DFT results

* GaNi3V2 [#65]: DFT (r2SCAN) resistivity–mean free path product along the worst axis 20.6 ×10⁻¹⁶ Ω m², spin polarization of the current -12 %
* O6PtRaTe [#149]: hybrid DFT (HSE06) calculated bandgap energy 3.9 eV
* EuO6Ta2 [#62]: DFT (r2SCAN) first-neighbor distance r(Ta–O) 1.92 Å, first-neighbor distance r(Eu–O) 2.51 Å
* CaAl2(NH2)8 [Pc]: r2SCAN+rVV10 conduction-band mass along the layers 0.48 m_e, DOS effective mass m_d* of the conduction band 0.48 m_e, effective density of states at the conduction band edge at 300 K 8.4e+18 cm^-3, gap to the next-higher conduction band 0.89 eV, valence-band hole effective mass 3.9 m_e, hole mass m_h along the layers 2.7 m_e